First-principles data

r2SCAN predicts that SrMg2Pd2 in I4/mmm has a Sr-4d N(E_F) per eV per Sr atom of 0.38 and a Pd-4d N(E_F) per eV per Pd atom of 0.11.
r2SCAN+U gives MoSi2O6 in C2/c an opposite-spin valence band edge below the VBM of 1.75 eV and a CBM offset between the two spin channels of 1.22 eV.